hybrid DFT (HSE06) predicts that Ta substituting for Zr in Y5Zr3N8 (R-3m) (1 in 6) has a substitution energy of 1.81 eV.

SevenNet-l3i5 (machine-learned potential) predicts that a Sr-for-Ca substitution in orthorhombic Ca2RhPt3Si4 (C222) (substituted fraction x = 1/6) has a substitution energy of 0.27 eV.

BEEF-vdW gives Sb substituting for Ge in Mn2Ge (P63/mmc) (1 in 12) (remark: doubtful: it includes the strain energy of another functional's geometry) a substitution energy of 0.89 eV.

DFT (r2SCAN) gives a Ga-for-Hg substitution (5-fold site) in triclinic mercury(II) tellurite (P-1) (substituted fraction x = 1/8) (remark: doubtful: two programs disagree under PBEsol) a substitution energy of -2.03 eV.

hybrid DFT (HSE06) gives a Na-for-Mg substitution in monoclinic MgMoF5 (C2/c) (substituted fraction x = 1/4) (remark: not the ground state; doubtful: it includes the strain energy of another functional's geometry) a substitution energy of 2.19 eV.

PET-OMat-S (machine-learned potential) gives a Sn-for-In substitution (site 1 of 5) in monoclinic In5GaP4Sb2 (Pm) (substituted fraction x = 1/10) a substitution energy of 0.63 eV.

DFT-PBEsol gives Ag substituting for Cu in Pd5CuIn2 (Pbam) (1 in 4) a substitution energy of 0.09 eV.

hybrid DFT (HSE06) gives a Be-for-Ni substitution in wolframite-type nickel molybdate (P2/c) (substituted fraction x = 1/4) (remark: not the ground state; doubtful: it includes the strain energy of another functional's geometry) a substitution energy of -2.09 eV.

DFT-PBEsol gives an O-for-C substitution (next to 3 Ti and 3 V) in monoclinic Ti5V3C2N2 (Cm) (substituted fraction x = 1/4) a substitution energy of -2.90 eV.

DFT-PBEsol gives a Co-for-Pd substitution in Cu3Au-type PdCu3 (substituted fraction x = 1/8) a substitution energy of 1.23 eV.

hybrid DFT (HSE06) gives a Co-for-Cu substitution in tetragonal Ta4CuGa (I422) (substituted fraction x = 1/4) a substitution energy of -0.01 eV.

MACE-MPA-0 (machine-learned potential) gives La substituting for Sc (next to 10 Cu and 8 Ni) in Sc2Ni5Cu5 (Pmmm) (1 in 4) a substitution energy of -0.21 eV.

BEEF-vdW gives a Sb-for-Sn substitution in tetragonal Ca3Ir4Sn4 (I-42m) (substituted fraction x = 1/12) a substitution energy of -0.21 eV.

MACE-MPA-0 (machine-learned potential) gives Ga substituting for Pt in CoPtGe4 (R-3m) (1 in 4) a substitution energy of 1.55 eV.

DFT-PBEsol gives an Ag-for-Pt substitution (12-fold site) in tetragonal Pt5InGe (P4/mmm) (substituted fraction x = 1/20) a substitution energy of 0.06 eV.

DFT-PBEsol predicts that I substituting for Se (3-fold site) in a sheet of Bi2Sb2Se3Te3 (1 in 6) has a substitution energy of -0.01 eV.

DFT (r2SCAN) predicts that a Zn-for-Sn substitution (site 3 of 3) in orthorhombic MgLa2Pt3Sn4 (C222) (substituted fraction x = 1/12) (remark: doubtful) has a substitution energy of 0.75 eV.

BEEF-vdW gives Mg substituting for Ag in Ag2CuSbSe4 (I-42m) (1 in 8) a substitution energy of -2.10 eV.

DFT-PBEsol predicts that a Co-for-Ir substitution in orthorhombic Sr2CaIr (Pnma) (substituted fraction x = 1/8) has a substitution energy of 1.73 eV.

DFT (r2SCAN) predicts that a Bi-for-Sn substitution in tetragonal TiRuIrSn (I-4m2) (substituted fraction x = 1/8) has a substitution energy of 1.76 eV.

PET-OMat-S (machine-learned potential) gives a Sb-for-Sn substitution (next to 4 Sn and 2 Te) in tetragonal Sn3Te (P4/mmm) (substituted fraction x = 1/24) a substitution energy of 0.10 eV.

optB88-vdW predicts that Sn substituting for Al in Nb4AlC2 (Cmcm) (1 in 4) (remark: doubtful: it includes the strain energy of another functional's geometry) has a substitution energy of 1.40 eV.

DFT (r2SCAN) gives substitutional Au in hcp ruthenium (P63/mmc) (substituted fraction x = 1/36) a substitution energy of 1.20 eV.

mBEEF predicts that a Cd-for-Mg substitution (14-fold site) in tetragonal Mg3La4Ge (P4/mmm) (substituted fraction x = 1/12) (remark: doubtful: it includes the strain energy of another functional's geometry) has a substitution energy of -0.54 eV.

hybrid DFT (HSE06) predicts that a Nb-for-Zr substitution in hexagonal ZrCu2Ga (P63/mmc) (substituted fraction x = 1/8) has a substitution energy of 1.22 eV.

r²SCAN+rVV10 predicts that an As-for-Se substitution (site 3 of 4) in trigonal NbWS2Se2 (P3m1) (substituted fraction x = 1/16) has a substitution energy of 1.70 eV.

hybrid DFT (HSE06) gives an I-for-Te substitution in rhombohedral ordered ScTe0.5Se0.5 (R3m) (substituted fraction x = 1/7) a substitution energy of 1.42 eV.

DFT (r2SCAN) predicts that a W-for-Cr substitution in triclinic K2MgH4Cr2O10 (P-1) (substituted fraction x = 1/6) (remark: doubtful: the cell isn't fully relaxed) has a substitution energy of -1.74 eV.

hybrid DFT (HSE06) predicts that an As-for-Ti substitution in D019 trititanium aluminide (substituted fraction x = 1/18) (remark: doubtful: it includes the strain energy of another functional's geometry) has a substitution energy of -0.81 eV.

r²SCAN+rVV10 gives a vanadium-for-Ti substitution in hexagonal TiWCo4 (P-6m2) (substituted fraction x = 1/6) (remark: doubtful: it includes the strain energy of another functional's geometry) a substitution energy of 0.51 eV.

hybrid DFT (HSE06) gives a Pd-for-Ru substitution in orthorhombic CaRu2Ga3 (Cmcm) (substituted fraction x = 1/8) a substitution energy of -0.99 eV.

LDA+SOC predicts that Pb substituting for Ti in C15 TiCo2 (Fd-3m) (1 in 8) (remark: doubtful: it includes the strain energy of another functional's geometry) has a substitution energy of 2.11 eV.